Computed values

Task: estimate the PET-OMat-S (machine-learned potential) result for the (010) SrAu$_{2}$SiSe$_{4}$ surface (No. 23) (11.6 Å slab).
Answer: surface energy per unit area 0.28 J m-2

Task: estimate the hybrid DFT (HSE06) result for TaCo$_{3}$ (No. 139) (remark: doubtful: it includes the strain energy of another functional's geometry).
Answer: E$_{form}$ 0.31 eV atom⁻¹

Q: What does DFT (LDA) give for the (010) MgVO$_{3}$ surface (No. 63) (5.1 Å slab)?
A: The electron affinity is 3.85 eV.

Q: What does hybrid DFT (HSE06) give for a neutral Ga antisite on the As site (site 3 of 4) in InGa$_{5}$P$_{2}$As$_{4}$ (No. 25) (24-atom simulation cell)?
A: The calculated widest gap in the density of states around E$_{F}$ is 0.255 eV and the calculated E$_{gap}$ (HOMO-LUMO) is 0.000 eV.

Task: estimate the DFT (LDA) result for a Pt-for-Ag substitution in PdAg$_{3}$ (No. 194) (on 1 of 18 sublattice sites).
Answer: electronic density of states near the Fermi level (within about 0.4 eV) 0.350 states/eV per atom

Task: estimate the HISS result for a Pt-for-Cu substitution in L10 AuCu (on 1 of 16 sublattice sites).
Answer: electronic density of states near the Fermi level (within about 0.4 eV) 0.219 states/eV per atom

Task: estimate the HSE12s result for the (110) TiNi$_{4}$ surface (No. 87) (7.9 Å slab).
Answer: WF 4.18 eV

Task: estimate the hybrid DFT (HSE06) result for the (110) Cs$_{2}$NaFeCl$_{6}$ double perovskite surface (14.5 Å slab).
Answer: magnetic moment per atom 0.50 Bohr magnetons per atom

Task: estimate the WC result for the (111) Ra$_{2}$Sn surface (No. 225) (19.6 Å slab).
Answer: electronic density of states near the Fermi level (within about 0.2 eV) 0.506 states/eV per atom

Q: What does DFT-PBEsol give for a Pb-for-Nb substitution in ZrNbMn$_{4}$ (No. 216) (on 1 of 4 sublattice sites)?
A: The electronic density of states near the Fermi level (within about 0.4 eV) is 1.318 states/eV per atom, the DOS spin polarization near E$_{F}$ is 19.06 % and the maximum atom-resolved spin moment is 0.852 μ_B.

Task: estimate the DFT-PBEsol result for a neutral As vacancy (site 2 of 2) in Ga4As3Sb (Pmm2) (32-atom cell, from the pure elements).
Answer: defect formation energy 3.01 eV

Task: estimate the DFT (LDA) result for Pd$_{2}$Ag$_{7}$ (No. 189).
Answer: electronic density of states near the Fermi level (within about 0.4 eV) 0.330 states/eV per atom

Q: What does hybrid DFT (HSE06) give for the (010) Ag$_{5}$In$_{4}$ surface (No. 2) (9.1 Å slab)?
A: The WF is 4.19 eV.

Task: estimate the DFT (LDA) result for an In-for-Si substitution in gamma-Y$_{2}$Si$_{2}$O$_{7}$ (No. 14) (on 1 of 8 sublattice sites) (remark: doubtful: it includes the strain energy of another functional's geometry).
Answer: ΔE$_{sub}$ 7.81 eV

Task: estimate the MACE-MPA-0 (machine-learned potential) result for BaSr$_{2}$V$_{3}$O$_{9}$ (No. 164).
Answer: volume per atom 12.3 A^3/atom

Task: estimate the hybrid DFT (HSE06) result for Ba$_{3}$SiO$_{5}$ (No. 215).
Answer: calculated widest gap in the density of states around E$_{F}$ 4.434 eV and calculated E$_{gap}$ (HOMO-LUMO) 4.434 eV

Task: estimate the hybrid DFT (HSE06) result for a Ni-for-Ir substitution in D019 WIr$_{3}$ (on 1 of 18 sublattice sites).
Answer: ΔE$_{sub}$ 0.79 eV

Q: What does DFT (r2SCAN) give for a neutral In interstitial in Au14ZnIn (P4/mmm) (32-atom cell)?
A: The electronic density of states near the Fermi level (within about 0.4 eV) is 0.276 states/eV per atom.

Q: What does DFT (r2SCAN) give for ZrNbMoN3 (P-3m1)?
A: The electronic density of states near the Fermi level (within about 0.4 eV) is 0.396 states/eV per atom.

Q: What does SevenNet-0 (machine-learned potential) give for a Co-for-Au substitution in AuCr$_{4}$GaS$_{8}$ (No. 216) (on 1 of 4 sublattice sites) (remark: not the ground state)?
A: The ΔE$_{sub}$ is 0.20 eV.

Task: estimate the HISS result for the (11$\bar{2}$0) In$_{2}$Ga$_{2}$STe$_{3}$ surface (No. 160) (6.2 Å slab).
Answer: ionization energy 5.08 eV

Q: What does PET-MAD-S 1.6 (machine-learned potential) give for the (010) surface of TiIrGe (Pnma) (5.9 Å film)?
A: The surface energy per unit area is 2.00 J m-2.

Task: estimate the DFT (r2SCAN) result for the (100) CaCoSb$_{2}$ surface (No. 129) (8.5 Å slab).
Answer: WF 4.03 eV

Task: estimate the hybrid DFT (HSE06) result for a Ge-for-Ga substitution in InGa$_{3}$PSb$_{3}$ (No. 160) (on 1 of 12 sublattice sites).
Answer: calculated E$_{gap}$ (HOMO-LUMO) 0.000 eV

Q: What does OFR2 give for AlIn$_{3}$PAsSb$_{2}$ (No. 38)?
A: The excess enthalpy over a mechanical mixture of Amm2 Al$_{4}$PAsSb$_{2}$ and Amm2 In$_{4}$PAsSb$_{2}$ is 17.11 meV/atom.

Q: What does DFT (r2SCAN) give for the (110) surface of pyrite-type PbO2 (Pa-3) (3.8 Å film)?
A: The ionization energy is 7.56 eV.

Task: estimate the hybrid DFT (HSE06) result for the (11$\bar{2}$0) V$_{4}$SnC$_{2}$Se surface (No. 187) (4.6 Å slab).
Answer: calculated band gap 0.00 eV

Q: What does DFT-PBEsol give for Mg$_{4}$Zn$_{3}$HgF$_{8}$ (No. 166)?
A: The electronic density of states near the Fermi level (within about 0.4 eV) is 0.125 states/eV per atom, the stiffness matrix element C11 is 84.13 GPa, the stiffness matrix element C12 is 13.73 GPa, the stiffness matrix element C13 is 4.16 GPa, the stiffness matrix element C33 is 6.65 GPa and the stiffness matrix element C44 is -0.22 GPa.

Q: What does hybrid DFT (HSE06) give for SrMgH$_{4}$ (No. 36)?
A: The calculated widest gap in the density of states around E$_{F}$ is 3.713 eV and the calculated E$_{gap}$ (HOMO-LUMO) is 3.713 eV.

Q: What does r2SCAN+SOC give for the (110) surface of ZrAgZn2 (Fm-3m) (11.3 Å film)?
A: The WF is 4.30 eV.

Q: What does hybrid DFT (HSE06) give for the (110) surface of Ta3Nb4Rh (P4/mmm) (11.5 Å film)?
A: The electronic density of states near the Fermi level (within about 0.2 eV) is 0.853 states/eV per atom.

Q: What does DFT (r2SCAN) give for a P-for-C substitution (site 1 of 3) in Zr$_{8}$C$_{5}$N$_{3}$ (No. 166) (with 20% phosphorus)?
A: The a-axis lattice constant is 6.708 angstrom, the unit-cell edge length c is 16.49 angstrom, the average nearest-neighbor distance at the 6-coordinate dopant site is 2.474 angstrom and the change in cell volume per atom is 5.360 %.